When Se substituting for Cl in a sheet of CoO8Cl2 (1 in 6) is calculated with DFT-r2SCAN, the a-axis lattice constant is 4.821 Å, the thickness between the outermost atoms is 6.551 Å, the mean dopant-site bond length (CN = 4) is 1.655 Å and the relative change in area per atom is 0.845 %. When a cadmium-on-silver substitution (CdAg) in AgPd4Sr (space group F-43m) (Cd doping level: 12.5%) is calculated with DFT-r2SCAN, the a-axis lattice constant is 7.625 Å, the mean dopant-site bond length (CN = 16) is 3.195 Å and the relative variation of the volume per atom is 0.193 %. When a tin-on-arsenic substitution (SnAs) in Ni5ZrAs (space group P4/mmm) (1 of 4 replaced) is calculated with DFT-r2SCAN, the a-axis lattice constant is 3.750 Å, the unit-cell parameter c is 6.644 Å, the mean dopant-site bond length (CN = 8) is 2.476 Å and the relative variation of the volume per atom is 2.220 %. When Zn4Ni5Cr (space group P4/mmm) is calculated with DFT-r2SCAN, the a-axis lattice constant is 2.593 Å, the unit-cell parameter c is 16.96 Å, the density is 8.840 g cm⁻³, the average nearest-neighbor distance is 2.487 Å and the shortest interatomic distance is 2.467 Å. We ran DFT-r2SCAN on a platinum-on-gold substitution (PtAu) (14-fold site) in Au8Ni4Ca (space group C2/m) (1 of 16 replaced) and found that its a-axis lattice constant is 10.37 Å, its cell length b is 8.987 Å, its unit-cell parameter c is 5.209 Å, its mean dopant-site bond length (CN = 14) is 2.957 Å and its relative variation of the volume per atom is -0.607 %. When a hafnium-on-yttrium substitution (HfY) in tetragonal yttrium disilicide (1 of 10 replaced) is calculated with DFT-r2SCAN, the a-axis lattice constant is 3.903 Å, the unit-cell parameter c is 14.88 Å, the mean dopant-site bond length (CN = 12) is 3.004 Å and the relative variation of the volume per atom is -1.459 %. When Ti6FeGe2 (space group P-62m) is calculated with DFT-PBEsol, the a-axis lattice constant is 7.130 Å and the unit-cell parameter c is 3.111 Å. When In4Pd2YLa (space group Amm2) is calculated with DFT-r2SCAN, the a-axis lattice constant is 7.484 Å, the cell length b is 4.592 Å, the unit-cell parameter c is 10.68 Å, the density is 8.141 g cm⁻³, the average nearest-neighbor distance is 2.842 Å and the shortest interatomic distance is 2.767 Å. When ZrCu2Rb2S4 (space group P-1) is calculated with DFT-r2SCAN, the a-axis lattice constant is 3.834 Å, the cell length b is 7.269 Å and the unit-cell parameter c is 7.735 Å. When a cadmium-on-gold substitution (CdAu) in HgAuKS2 (space group P-1) (1 of 6 replaced) is calculated with DFT-PBEsol, the a-axis lattice constant is 5.194 Å, the cell length b is 7.121 Å, the unit-cell parameter c is 7.496 Å, the mean dopant-site bond length (CN = 2) is 2.449 Å and the relative variation of the volume per atom is 1.177 %. We ran DFT-PBEsol on Cu4AgTb (space group F-43m) and found that its a-axis lattice constant is 7.025 Å. In the lab, it shows a = 7.148 Å (AuBe5 type, powder, X-ray diffraction). We ran DFT-r2SCAN on Al3IrCo3Ag (space group P4mm) and found that its a-axis lattice constant is 3.081 Å, its unit-cell parameter c is 11.39 Å, its density is 8.569 g cm⁻³, its average nearest-neighbor distance is 2.538 Å and its avg. distance from Ir to its 10 NNs is 2.585 Å. We ran DFT-r2SCAN on SrFrF3 (space group Pm-3m) and found that its a-axis lattice constant is 4.788 Å. We ran DFT-PBEsol on Ti3SnN (space group Cmcm) and found that its a-axis lattice constant is 3.096 Å, its cell length b is 11.27 Å and its unit-cell parameter c is 8.373 Å. We ran DFT-r2SCAN on an arsenic-on-tellurium substitution (AsTe) in Cu2MgGeTe4 (space group I-42m) (As doping level: 12.5%) and found that its a-axis lattice constant is 6.107 Å, its unit-cell parameter c is 11.81 Å, its mean dopant-site bond length (CN = 4) is 2.429 Å and its relative variation of the volume per atom is -3.232 %. We ran DFT-r2SCAN on SnInPd3 (space group C2/m) and found that its a-axis lattice constant is 9.862 Å, its cell length b is 4.033 Å, its unit-cell parameter c is 8.678 Å, its density is 10.67 g cm⁻³, its average nearest-neighbor distance is 2.720 Å and its cell angle beta (conventional cell) is 94.11 deg. When ordered Ga0.5Al0.5Te0.375Se0.625 (space group P3m1) is calculated with r2SCAN+D3(BJ), the a-axis lattice constant is 3.874 Å and the unit-cell parameter c is 33.16 Å. When Hf3Ge (space group P1) is calculated with DFT-r2SCAN, the a-axis lattice constant is 5.431 Å, the cell length b is 8.198 Å and the unit-cell parameter c is 8.199 Å. We ran DFT-r2SCAN on a platinum-on-tantalum substitution (PtTa) in gamma′-Co3Ta (1 of 8 replaced) and found that its a-axis lattice constant is 3.622 Å, its mean dopant-site bond length (CN = 12) is 2.531 Å and its relative variation of the volume per atom is 1.861 %. We ran DFT-r2SCAN on a vanadium-on-molybdenum substitution in sodium hexachloromolybdate(III) (Na3MoCl6) (space group P-31c) (1 of 4 replaced) and found that its a-axis lattice constant is 6.838 Å, its unit-cell parameter c is 12.24 Å, its mean dopant-site bond length (CN = 6) is 2.402 Å and its relative variation of the volume per atom is -0.646 %. We ran DFT-r2SCAN on YSc2N3 (space group P-3m1) and found that its a-axis lattice constant is 3.284 Å and its unit-cell parameter c is 8.042 Å. We ran DFT-r2SCAN on Al5Rh4Ru (space group P4/mmm) and found that its a-axis lattice constant is 2.981 Å, its unit-cell parameter c is 14.86 Å, its density is 8.146 g cm⁻³, its average nearest-neighbor distance is 2.557 Å and its shortest interatomic distance is 2.542 Å. We ran DFT-r2SCAN on N substituting for C (next to 6 Ta) in Ta4VC5 (space group I4/mmm) (1 in 25) and found that its a-axis lattice constant is 3.125 Å, its unit-cell parameter c is 22.07 Å and its relative variation of the volume per atom is 0.126 %. We ran DFT-PBEsol on an arsenic-on-cobalt substitution (AsCo) in L12 Co3Ti (1 of 24 replaced) and found that its a-axis lattice constant is 3.539 Å. We ran DFT-r2SCAN on Si substituting for Pb (2-fold site) in AuPb3 (space group I-42m) (8.33% Si) and found that its a-axis lattice constant is 12.02 Å, its unit-cell parameter c is 5.951 Å, its mean dopant-site bond length (CN = 2) is 2.502 Å and its relative variation of the volume per atom is -2.308 %. When AlSi6CGe6 (space group P1) (pair in the far arrangement) is calculated with DFT-r2SCAN, the a-axis lattice constant is 8.485 Å, the cell length b is 8.564 Å, the unit-cell parameter c is 8.547 Å and the shortest Al–Al distance is 6.571 Å. When a hafnium-on-zirconium substitution (HfZr) (8-fold site) in Zr3Co2Si4 (space group C2/m) (Hf doping level: 11.1%) is calculated with DFT-r2SCAN, the a-axis lattice constant is 9.940 Å, the cell length b is 3.866 Å, the unit-cell parameter c is 7.495 Å, the mean dopant-site bond length (CN = 8) is 2.880 Å and the relative variation of the volume per atom is -0.279 %. We ran DFT-r2SCAN on Ga2CoIr2FeHf2 (space group P-4m2) (remark: doubtful) and found that its a-axis lattice constant is 4.364 Å and its unit-cell parameter c is 6.198 Å. We ran DFT-r2SCAN on Hf3Ta2NbC6 (space group P-1) and found that its a-axis lattice constant is 3.212 Å, its cell length b is 5.581 Å and its unit-cell parameter c is 8.497 Å. When ordered In0.25Ga0.5Al0.25Se (space group P3m1) is calculated with r2SCAN+D3(BJ), the a-axis lattice constant is 3.811 Å and the unit-cell parameter c is 32.86 Å. We ran DFT-PBEsol on a selenium-on-sulfur substitution (SeS) (next to 3 Cr and 1 Ni) in GaNiCr4S8 (space group I-4m2) (1 of 16 replaced) and found that its a-axis lattice constant is 6.900 Å, its unit-cell parameter c is 9.762 Å, its mean dopant-site bond length (CN = 4) is 2.406 Å and its relative variation of the volume per atom is 1.162 %. We ran DFT-r2SCAN on Se substituting for As (site 1 of 3) in Ga3B3NAs5 (space group P2) (1 in 10) and found that its a-axis lattice constant is 5.064 Å, its cell length b is 5.196 Å, its unit-cell parameter c is 7.971 Å, its mean dopant-site bond length (CN = 4) is 2.519 Å and its relative variation of the volume per atom is 2.428 %.